Relaxed structures from a DFT study of interstitial H near the interface of orthorhombic HfO2(100) on amorphous SiO2

They can include metastable forms and reference structures, such as a clean host or a free molecule. Learned potentials proposed many of the starting structures, and made any amorphous part.

A periodic cell (HHf50O174Si37, net moment 1 μB), relaxed in r2SCAN:
262
Lattice="11.2608 0 0 0.0512 11.2991 0 0 0 25.829" pbc="T T T"
O 9.632 7.991 0.01
O 11.15 10.24 0.033
O 6.694 1.09 0.136
O 2.86 6.027 0.176
O 4.921 7.652 0.221
O 9.26 1.916 0.3
O 0.325 6.775 0.334
O 7.224 8.854 0.273
O 4.844 4.151 0.424
O 2.437 10.929 0.392
Hf 2.396 1.853 0.947
Hf 9.063 4.126 0.951
Hf 1.077 4.965 0.954
Hf 3.535 9.306 1.091
Hf 11.242 8.592 1.188
Hf 4.608 5.884 1.292
Hf 6.796 10.703 1.252
Hf 10.416 0.625 1.436
Hf 5.868 2.8 1.353
Hf 8.188 7.393 1.407
O 8.747 10.711 1.746
O 4.216 1.6 1.783
O 10.856 3.691 1.84
O 6.547 6.191 1.873
O 1.842 8.428 1.894
O 7.665 3.327 2.417
O 2.01 3.405 2.431
O 5.314 10.059 2.398
O 0.943 1.099 2.452
O 8.854 5.595 2.573
O 4.144 7.887 2.647
O 9.887 7.91 2.556
O 6.459 1.023 2.717
O 3.215 5.574 2.67
O 10.989 10.201 2.673
O 5.286 3.991 3.039
O 0.716 6.107 2.951
O 7.475 8.629 3.003
O 3.012 10.675 3.025
O 9.759 1.623 3.119
Hf 4.591 0.519 3.601
Hf 0.258 2.848 3.61
Hf 7.027 5.103 3.641
Hf 2.409 7.304 3.614
Hf 9.233 9.667 3.711
Hf 7.911 1.816 4.013
Hf 3.413 4.063 4.017
Hf 10.261 6.285 4.014
Hf 5.626 8.563 3.961
Hf 1.255 10.843 3.977
O 3.467 1.962 4.454
O 10.287 4.221 4.515
O 5.789 6.498 4.477
O 1.234 8.751 4.501
O 8.051 11.057 4.521
O 0.496 1.293 5.021
O 9.519 8.083 5.049
O 5.033 10.321 5.015
O 7.26 3.563 5.052
O 2.724 5.811 5.119
O 1.658 3.543 5.213
O 8.424 5.812 5.199
O 3.912 8.055 5.242
O 6.135 1.301 5.295
O 10.663 10.346 5.251
O 4.639 4.249 5.725
O 0.154 6.51 5.733
O 6.903 8.791 5.69
O 2.439 11.045 5.723
O 9.108 2.02 5.761
Hf 2.283 1.8 6.267
Hf 9.06 4.077 6.281
Hf 4.544 6.328 6.268
Hf 0.061 8.606 6.26
Hf 6.813 10.86 6.266
Hf 10.312 0.634 6.602
Hf 5.828 2.872 6.649
Hf 8.077 7.404 6.585
Hf 3.625 9.643 6.603
Hf 1.348 5.117 6.653
O 6.389 6.199 7.105
O 1.9 8.512 7.127
O 8.631 10.778 7.149
O 4.101 1.728 7.171
O 10.886 3.949 7.161
O 0.823 1.134 7.592
O 9.855 7.931 7.632
O 5.384 10.202 7.638
O 7.604 3.424 7.705
O 3.138 5.638 7.685
O 8.742 5.663 7.818
O 4.254 7.94 7.839
O 10.988 10.177 7.81
O 6.49 1.155 7.93
O 1.977 3.376 7.909
O 7.49 8.518 8.335
O 9.729 1.725 8.425
O 5.233 3.932 8.42
O 0.756 6.233 8.35
O 3.053 10.77 8.37
Hf 4.714 0.641 8.928
Hf 0.177 2.873 8.933
Hf 6.918 5.194 8.893
Hf 2.487 7.405 8.865
Hf 9.175 9.711 8.866
Hf 1.206 10.795 9.142
Hf 10.158 6.404 9.17
Hf 7.889 1.909 9.325
Hf 3.406 4.03 9.327
Hf 5.67 8.664 9.272
O 1.194 8.737 9.646
O 5.662 6.564 9.671
O 10.262 4.324 9.813
O 3.496 1.95 9.945
O 8.157 11.193 9.897
O 0.608 1.226 10.113
O 2.71 5.818 10.241
O 9.55 8.147 10.22
O 5.113 10.426 10.23
O 7.266 3.698 10.394
O 8.369 5.953 10.379
O 10.641 10.361 10.355
O 3.856 8.164 10.512
O 6.124 1.455 10.582
O 1.587 3.536 10.597
O 4.617 4.279 11.042
O 11.248 6.544 11.008
O 6.936 8.897 10.956
O 9.095 2.18 11.138
O 2.25 10.82 11.109
Hf 4.442 6.378 11.421
Hf 0.117 8.644 11.421
Hf 2.18 1.562 11.489
Hf 9.005 4.256 11.476
Hf 6.687 10.919 11.61
Hf 9.987 0.434 11.711
Hf 1.228 5.262 11.833
Hf 8.202 7.538 11.829
Hf 5.894 3.042 12.085
O 6.358 6.321 12.143
O 1.809 8.208 12.28
Hf 3.339 9.469 12.275
O 10.817 3.97 12.493
O 8.444 10.942 12.51
O 0.336 1.479 12.626
O 3.008 5.795 12.81
O 3.504 1.035 12.915
O 9.871 8.16 12.871
O 10.991 10.287 12.932
O 8.766 5.784 12.961
O 5.167 10.351 13.045
O 6.121 1.249 13.093
O 4.606 7.716 13.144
O 1.922 3.295 13.225
O 7.467 3.778 13.203
Si 0.311 2.882 13.406
O 7.277 8.227 13.541
O 4.567 3.424 13.582
Si 6.083 7.188 13.558
Si 4.807 0.513 13.743
H 9.079 1.132 13.712
O 0.8 5.837 13.763
Si 10.326 9.252 14.007
Si 7.81 5.127 14.124
O 2.719 9.856 14.147
Si 2.282 6.112 14.302
Si 3.178 3.508 14.36
O 6.468 5.968 14.603
O 0.329 8.69 14.827
O 11.069 2.728 14.884
O 9.195 9.606 15.11
O 2.897 4.878 15.159
O 2.567 7.428 15.167
Si 1.905 8.911 15.156
O 4.772 0.681 15.371
O 2.85 2.336 15.438
O 8.705 4.969 15.457
O 0.403 0.303 15.96
Si 11.061 1.776 16.189
Si 4.094 1.827 16.334
O 9.501 7.35 16.417
O 5.026 3.165 16.504
O 9.498 1.585 16.567
Si 9.206 8.94 16.605
Si 9.402 5.763 16.698
O 1.838 9.519 16.678
O 10.797 5.009 17.042
Si 0.603 10.46 17.129
O 0.573 2.62 17.331
O 7.471 3.097 17.253
O 7.782 9.149 17.404
O 10.451 9.664 17.377
Si 6.015 3.599 17.707
O 3.674 1.392 17.846
Si 8.66 2.183 17.81
Si 11.054 3.806 18.113
O 6.073 5.172 18.121
O 8.613 5.572 18.081
O 0.941 11.279 18.487
O 8.004 0.964 18.63
O 9.689 3.099 18.675
Si 7.065 8.914 18.87
O 5.553 2.762 19.01
Si 7.32 5.813 18.979
O 5.449 9.058 19.154
Si 4.247 1.86 19.31
O 0.668 4.317 19.342
O 7.301 7.383 19.279
O 1.262 6.899 19.677
Si 8.414 0.106 19.933
O 7.781 9.948 19.888
Si 0.332 10.941 19.945
O 10.046 11.288 19.993
O 4.715 0.555 20.115
O 0.516 9.36 20.092
O 3.286 2.674 20.354
O 7.462 5.067 20.399
Si 1.156 5.435 20.365
O 3.066 8.74 20.384
Si 1.537 8.232 20.564
Si 4.676 8.79 20.578
O 2.628 5.111 20.917
O 0.984 0.476 21.117
O 7.972 0.922 21.23
O 5.078 4.367 21.171
O 5.17 7.434 21.32
Si 3.568 3.912 21.402
Si 4.687 0.19 21.697
Si 6.574 4.631 21.674
O 0.173 5.517 21.654
O 5.064 9.919 21.68
O 1.088 7.926 22.096
O 3.26 0.45 22.346
O 7.216 3.281 22.259
Si 7.234 1.685 22.409
Si 1.689 0.683 22.539
O 5.743 1.079 22.535
O 6.481 5.781 22.815
Si 0.448 6.613 22.822
Si 5.443 7.027 22.869
O 3.39 3.676 23.004
O 1.396 2.16 23.135
O 4.064 6.694 23.63
O 1.232 10.902 23.648
O 10.345 6.774 23.666
O 6.152 8.227 23.725
O 8.091 1.414 23.762
O 1.598 6.192 23.861
Si 2.522 2.864 24.112
Si 2.804 6.958 24.649
O 3.316 1.747 24.948
O 2.629 8.487 25.146
Si 5.852 8.687 25.227
Si 1.137 11.081 25.235
Si 7.896 1.933 25.253
Si 10.132 6.442 25.254
O 1.877 3.59 25.474
O 10.626 4.79 25.503
O 7.402 3.433 25.61
O 5.18 10.112 25.611
O 0.579 1.25 25.756
O 8.586 5.898 25.801

A periodic cell (HHf50O174Si37, net moment 1 μB), relaxed in r2SCAN:
262
Lattice="11.2608 0 0 0.0512 11.2991 0 0 0 25.829" pbc="T T T"
O 9.64 7.985 0.009
O 11.15 10.235 0.036
O 6.7 1.086 0.152
O 2.872 6.021 0.159
O 4.933 7.648 0.217
O 9.266 1.914 0.304
O 0.341 6.776 0.324
O 7.234 8.854 0.273
O 4.852 4.145 0.424
O 2.438 10.921 0.386
Hf 2.396 1.846 0.956
Hf 9.072 4.122 0.954
Hf 1.09 4.972 0.97
Hf 3.54 9.299 1.083
Hf 11.247 8.587 1.19
Hf 4.614 5.88 1.289
Hf 6.801 10.695 1.262
Hf 10.418 0.622 1.442
Hf 5.87 2.796 1.36
Hf 8.193 7.386 1.404
O 4.219 1.595 1.786
O 10.865 3.689 1.844
O 8.751 10.712 1.754
O 6.553 6.187 1.873
O 1.851 8.421 1.886
O 7.669 3.318 2.42
O 2.016 3.392 2.444
O 5.311 10.048 2.395
O 0.945 1.093 2.455
O 8.86 5.588 2.569
O 4.151 7.875 2.643
O 9.89 7.904 2.554
O 6.456 1.014 2.737
O 3.204 5.565 2.65
O 10.993 10.195 2.676
O 0.718 6.107 2.943
O 5.288 3.995 3.036
O 7.48 8.632 2.996
O 3.012 10.672 3.021
O 9.762 1.621 3.125
Hf 4.585 0.507 3.603
Hf 0.259 2.844 3.616
Hf 7.036 5.092 3.642
Hf 2.417 7.3 3.612
Hf 9.239 9.663 3.714
Hf 7.914 1.809 4.027
Hf 3.42 4.061 4.014
Hf 10.264 6.282 4.013
Hf 5.635 8.554 3.958
Hf 1.255 10.842 3.981
O 3.488 1.963 4.462
O 10.295 4.221 4.52
O 5.799 6.49 4.477
O 1.243 8.751 4.494
O 8.062 11.049 4.534
O 0.504 1.29 5.024
O 9.528 8.077 5.045
O 5.046 10.313 5.012
O 7.262 3.556 5.051
O 2.738 5.805 5.106
O 1.667 3.539 5.212
O 8.429 5.807 5.193
O 3.924 8.046 5.238
O 6.161 1.285 5.338
O 10.668 10.345 5.258
O 4.646 4.24 5.73
O 0.171 6.513 5.717
O 6.918 8.784 5.685
O 2.455 11.046 5.715
O 9.119 2.021 5.764
Hf 2.292 1.797 6.266
Hf 9.06 4.073 6.286
Hf 4.568 6.315 6.269
Hf 0.072 8.605 6.254
Hf 6.826 10.843 6.282
Hf 10.316 0.642 6.617
Hf 1.356 5.118 6.64
Hf 8.09 7.393 6.586
Hf 3.638 9.639 6.589
Hf 5.813 2.854 6.675
O 6.41 6.201 7.117
O 1.913 8.526 7.115
O 4.097 1.707 7.188
O 10.895 3.951 7.159
O 8.635 10.803 7.178
O 0.84 1.124 7.591
O 9.865 7.943 7.627
O 5.394 10.188 7.637
O 7.579 3.424 7.694
O 3.144 5.635 7.67
O 8.786 5.652 7.804
O 4.266 7.931 7.825
O 11.003 10.177 7.81
O 1.976 3.378 7.912
O 6.467 1.168 8.029
O 0.772 6.274 8.311
O 7.51 8.535 8.318
O 9.738 1.744 8.436
O 5.224 3.934 8.431
O 3.073 10.754 8.368
Hf 2.494 7.409 8.846
Hf 0.175 2.886 8.931
Hf 6.966 5.149 8.899
Hf 9.198 9.714 8.863
Hf 4.704 0.602 8.958
Hf 1.223 10.814 9.132
Hf 10.194 6.418 9.166
Hf 5.689 8.623 9.245
Hf 3.404 4.037 9.314
Hf 7.898 1.977 9.402
O 5.672 6.546 9.669
O 1.238 8.764 9.654
O 10.463 4.422 9.871
O 3.536 1.952 9.951
O 8.259 11.202 9.997
O 0.638 1.241 10.107
O 2.695 5.825 10.218
O 9.568 8.158 10.223
O 5.141 10.377 10.245
O 8.387 5.953 10.337
O 10.688 10.364 10.34
O 7.069 3.724 10.53
O 3.858 8.154 10.493
O 1.64 3.516 10.617
O 6.147 1.381 10.835
O 7.008 8.876 10.911
O 0.038 6.621 10.998
O 4.54 4.285 11.079
O 2.324 10.875 11.11
O 9.117 2.204 11.163
Hf 8.988 4.215 11.392
Hf 4.436 6.373 11.407
Hf 0.146 8.671 11.419
Hf 2.193 1.61 11.486
Hf 6.789 10.796 11.619
Hf 9.964 0.426 11.665
Hf 1.192 5.258 11.806
Hf 8.257 7.492 11.817
Hf 5.809 3.078 12.101
O 6.354 6.337 12.131
Hf 3.401 9.479 12.204
O 1.838 8.307 12.308
O 10.803 3.993 12.49
O 0.309 1.491 12.604
O 8.431 11.14 12.637
O 2.971 5.842 12.789
O 3.651 1.203 12.884
O 8.733 5.768 12.933
O 9.896 8.16 12.881
O 10.949 10.317 12.908
O 5.211 10.448 13.049
O 4.624 7.772 13.104
O 1.891 3.313 13.253
O 7.395 3.758 13.274
Si 0.278 2.892 13.393
O 6.166 1.352 13.501
Si 6.099 7.235 13.522
O 7.28 8.295 13.469
O 4.542 3.561 13.654
O 0.759 5.919 13.719
Si 4.73 0.499 13.856
Si 10.334 9.275 14.001
Si 7.787 5.132 14.112
O 2.805 9.965 14.109
H 6.81 1.535 14.195
Si 2.239 6.185 14.266
Si 3.136 3.586 14.39
O 6.49 6.048 14.598
O 0.375 8.79 14.806
O 10.981 2.706 14.852
O 2.587 7.512 15.097
Si 1.962 9.01 15.101
O 9.203 9.606 15.114
O 2.798 4.954 15.171
O 8.691 4.978 15.445
O 4.637 0.64 15.477
O 2.807 2.4 15.461
O 0.379 0.319 15.945
Si 11.017 1.782 16.173
Si 4.004 1.86 16.393
O 9.517 7.352 16.411
O 5.004 3.149 16.532
O 9.461 1.577 16.579
Si 9.231 8.941 16.608
O 1.896 9.595 16.635
Si 9.391 5.766 16.683
O 10.786 5.017 17.035
Si 0.625 10.478 17.11
O 0.543 2.629 17.303
O 7.445 3.081 17.271
O 7.811 9.157 17.414
O 10.49 9.654 17.367
Si 5.992 3.591 17.736
Si 8.648 2.185 17.835
O 3.579 1.451 17.903
Si 11.047 3.816 18.104
O 6.056 5.166 18.134
O 8.593 5.569 18.06
O 0.953 11.297 18.472
O 7.998 0.971 18.665
O 9.684 3.111 18.678
Si 7.087 8.915 18.876
O 5.524 2.759 19.038
Si 7.313 5.81 18.976
O 5.471 9.069 19.156
O 0.68 4.322 19.325
O 7.307 7.379 19.276
Si 4.209 1.875 19.356
O 1.274 6.904 19.666
O 7.811 9.937 19.9
Si 0.355 10.952 19.933
O 10.016 -0.001 19.983
Si 8.433 0.1 19.952
O 4.678 0.55 20.124
O 0.544 9.371 20.073
O 3.272 2.682 20.419
O 7.462 5.058 20.392
Si 1.162 5.44 20.355
O 3.086 8.733 20.386
Si 1.551 8.235 20.557
Si 4.695 8.791 20.579
O 2.629 5.125 20.924
O 1.007 0.483 21.11
O 5.078 4.377 21.196
O 7.994 0.899 21.259
O 5.197 7.436 21.316
Si 3.566 3.936 21.441
O 0.171 5.524 21.638
Si 4.685 0.185 21.707
Si 6.584 4.63 21.678
O 5.082 9.919 21.682
O 1.083 7.933 22.083
O 7.229 3.275 22.25
O 3.264 0.43 22.375
Si 7.241 1.68 22.417
Si 1.694 0.684 22.545
O 5.744 1.088 22.527
O 6.507 5.784 22.815
Si 0.451 6.615 22.812
Si 5.464 7.028 22.867
O 3.387 3.708 23.04
O 1.409 2.165 23.136
O 4.08 6.693 23.618
O 1.216 10.907 23.647
O 10.353 6.767 23.664
O 6.168 8.229 23.724
O 8.086 1.41 23.774
O 1.611 6.196 23.84
Si 2.523 2.867 24.13
Si 2.817 6.954 24.636
O 3.319 1.746 24.956
O 2.645 8.483 25.134
Si 5.863 8.687 25.227
Si 1.134 11.078 25.236
Si 7.897 1.93 25.265
Si 10.143 6.437 25.253
O 1.877 3.584 25.493
O 10.637 4.79 25.511
O 7.406 3.43 25.616
O 5.189 10.111 25.61
O 0.581 1.247 25.76
O 8.594 5.892 25.797

A periodic cell (HHf50O174Si37, net moment 1 μB), relaxed in r2SCAN:
262
Lattice="11.2608 0 0 0.0512 11.2991 0 0 0 25.829" pbc="T T T"
O 9.646 7.976 0.01
O 11.155 10.222 0.029
O 6.699 1.084 0.137
O 2.878 6.016 0.128
O 4.941 7.641 0.217
O 9.268 1.908 0.294
O 0.356 6.776 0.304
O 7.242 8.85 0.277
O 4.853 4.143 0.406
O 2.439 10.917 0.376
Hf 2.394 1.837 0.952
Hf 9.076 4.12 0.95
Hf 1.1 4.973 0.969
Hf 3.549 9.305 1.091
Hf 11.251 8.578 1.191
Hf 5.869 2.795 1.349
Hf 4.613 5.872 1.283
Hf 6.803 10.697 1.256
Hf 10.419 0.613 1.436
Hf 8.194 7.379 1.405
O 8.753 10.708 1.747
O 4.218 1.594 1.779
O 10.869 3.689 1.836
O 6.553 6.18 1.865
O 1.86 8.415 1.873
O 0.946 1.086 2.446
O 7.665 3.317 2.407
O 2.014 3.384 2.436
O 5.316 10.046 2.392
O 3.183 5.559 2.627
O 8.86 5.584 2.566
O 4.154 7.869 2.646
O 9.891 7.9 2.553
O 6.459 1.013 2.715
O 10.995 10.19 2.669
O 0.712 6.111 2.932
O 5.279 4.002 3.02
O 7.481 8.618 3
O 3.016 10.668 3.013
O 9.765 1.62 3.111
Hf 4.596 0.509 3.603
Hf 0.258 2.838 3.611
Hf 7.033 5.093 3.637
Hf 2.418 7.296 3.611
Hf 9.239 9.657 3.715
Hf 7.915 1.807 4.011
Hf 3.413 4.058 4.006
Hf 10.262 6.279 4.014
Hf 5.636 8.551 3.965
Hf 1.26 10.834 3.977
O 3.48 1.96 4.452
O 10.294 4.215 4.512
O 5.798 6.487 4.476
O 1.243 8.744 4.486
O 8.056 11.049 4.52
O 0.503 1.284 5.018
O 7.261 3.551 5.035
O 9.526 8.071 5.044
O 5.041 10.311 5.013
O 2.735 5.801 5.096
O 1.667 3.533 5.212
O 8.425 5.803 5.19
O 3.925 8.042 5.246
O 10.671 10.336 5.246
O 6.135 1.289 5.288
O 4.642 4.242 5.716
O 0.172 6.504 5.714
O 6.912 8.781 5.69
O 2.454 11.038 5.713
O 9.112 2.011 5.751
Hf 2.29 1.788 6.266
Hf 9.061 4.067 6.279
Hf 4.559 6.313 6.273
Hf 0.072 8.597 6.254
Hf 6.817 10.859 6.274
Hf 10.315 0.632 6.608
Hf 5.81 2.853 6.646
Hf 1.355 5.109 6.647
Hf 8.078 7.39 6.588
Hf 3.637 9.635 6.607
O 6.398 6.194 7.12
O 1.913 8.513 7.115
O 4.097 1.706 7.179
O 10.894 3.941 7.154
O 8.638 10.776 7.152
O 0.841 1.115 7.591
O 9.857 7.935 7.619
O 5.397 10.185 7.642
O 7.567 3.424 7.673
O 3.143 5.628 7.67
O 8.78 5.642 7.795
O 4.263 7.928 7.85
O 11.002 10.165 7.796
O 6.499 1.142 7.926
O 1.971 3.369 7.929
O 0.769 6.266 8.312
O 7.496 8.515 8.34
O 9.743 1.732 8.405
O 5.212 3.904 8.428
O 3.07 10.751 8.371
Hf 4.743 0.611 8.937
Hf 0.17 2.866 8.929
Hf 6.953 5.142 8.895
Hf 2.498 7.389 8.856
Hf 9.182 9.71 8.856
Hf 1.218 10.793 9.124
Hf 10.18 6.418 9.153
Hf 3.411 4 9.346
Hf 5.683 8.623 9.29
Hf 7.887 1.972 9.351
O 1.231 8.739 9.644
O 5.668 6.531 9.701
O 10.463 4.414 9.855
O 3.498 1.904 9.959
O 8.254 11.206 9.97
O 0.607 1.216 10.125
O 2.694 5.801 10.228
O 9.549 8.15 10.216
O 5.119 10.391 10.239
O 8.368 5.957 10.32
O 10.674 10.34 10.315
O 7.068 3.712 10.51
O 6.127 1.41 10.606
O 3.862 8.131 10.551
O 1.621 3.492 10.658
O 11.277 6.606 10.987
O 6.95 8.889 10.97
O 9.105 2.187 11.128
O 4.535 4.243 11.097
O 2.26 10.801 11.115
Hf 8.965 4.209 11.341
Hf 4.443 6.331 11.441
Hf 0.134 8.656 11.403
Hf 2.182 1.537 11.482
Hf 9.912 0.389 11.627
Hf 6.697 10.907 11.64
Hf 1.188 5.262 11.78
Hf 8.211 7.506 11.807
Hf 5.867 3.023 12.123
O 6.357 6.252 12.177
O 1.798 8.222 12.321
Hf 3.349 9.443 12.254
O 10.772 3.99 12.47
O 8.427 11.022 12.58
O 0.24 1.45 12.686
O 2.942 5.796 12.801
O 3.479 1.048 12.942
O 8.774 5.761 12.896
O 9.868 8.149 12.853
O 10.956 10.294 12.883
O 6.088 1.234 13.135
O 5.144 10.336 13.056
O 7.481 3.715 13.243
O 4.62 7.644 13.202
Si 0.274 2.898 13.312
O 1.866 3.266 13.294
O 7.286 8.2 13.527
O 4.532 3.447 13.642
Si 6.114 7.138 13.58
O 0.736 5.817 13.748
Si 4.772 0.493 13.76
Si 10.287 9.273 13.96
Si 7.869 5.082 14.065
O 2.723 9.867 14.144
Si 2.215 6.122 14.282
Si 3.142 3.522 14.4
O 6.595 5.95 14.653
O 0.283 8.761 14.827
O 10.85 2.862 14.853
H 10.217 3.629 15.038
Si 1.872 8.941 15.13
O 9.143 9.628 15.056
O 2.823 4.899 15.173
O 2.479 7.436 15.166
O 4.712 0.657 15.395
O 8.905 4.862 15.351
O 2.8 2.351 15.485
O 0.336 0.36 15.882
Si 11.004 1.79 16.233
O 9.444 7.357 16.349
Si 4.049 1.806 16.354
O 5.003 3.13 16.523
Si 9.146 8.956 16.537
O 9.45 1.662 16.579
Si 9.398 5.779 16.645
O 1.791 9.587 16.652
O 10.803 5.075 17.065
Si 0.529 10.493 17.074
O 0.558 2.707 17.255
O 7.446 3.104 17.318
O 7.73 9.157 17.346
O 10.383 9.693 17.317
Si 5.965 3.579 17.734
O 3.623 1.387 17.873
Si 8.649 2.222 17.877
O 8.523 5.537 17.956
Si 11.069 3.866 18.126
O 5.998 5.155 18.13
O 0.725 0.1 18.405
O 8.088 0.963 18.686
O 9.718 3.141 18.691
Si 7.053 8.905 18.826
Si 7.279 5.8 18.928
O 5.529 2.725 19.031
O 7.303 7.369 19.205
O 5.451 9.057 19.153
Si 4.214 1.837 19.337
O 0.726 4.33 19.33
O 1.339 6.901 19.66
O 7.805 9.909 19.843
O 0.655 9.388 19.906
Si 0.352 10.957 19.911
Si 8.438 0.056 19.976
O 4.674 0.522 20.126
O 10.06 11.202 20.13
O 7.467 5.061 20.346
O 3.279 2.663 20.393
Si 1.211 5.45 20.368
Si 1.575 8.249 20.534
O 3.119 8.729 20.464
Si 4.729 8.79 20.607
O 2.669 5.111 20.931
O 1.057 0.465 21.069
O 5.106 4.337 21.184
O 7.932 0.841 21.261
O 5.252 7.432 21.319
Si 3.592 3.904 21.433
Si 6.612 4.619 21.648
O 0.195 5.546 21.625
Si 4.697 0.18 21.716
O 5.15 9.924 21.693
O 0.985 7.999 22.027
O 7.285 3.268 22.197
O 3.27 0.377 22.381
Si 7.233 1.679 22.413
Si 1.704 0.664 22.531
O 5.716 1.137 22.527
O 6.538 5.762 22.795
Si 0.438 6.66 22.791
Si 5.501 7.012 22.872
O 3.405 3.681 23.029
O 1.425 2.151 23.108
O 4.111 6.682 23.61
O 1.2 10.902 23.632
O 10.346 6.766 23.655
O 6.202 8.206 23.735
O 8.083 1.41 23.763
O 1.632 6.268 23.783
Si 2.527 2.853 24.122
Si 2.841 6.968 24.622
O 3.317 1.73 24.947
O 2.678 8.496 25.119
Si 10.148 6.433 25.249
Si 5.874 8.677 25.231
Si 1.135 11.069 25.226
Si 7.9 1.928 25.259
O 1.878 3.579 25.476
O 10.644 4.789 25.504
O 7.411 3.429 25.603
O 5.2 10.104 25.602
O 0.579 1.238 25.748
O 8.598 5.887 25.792
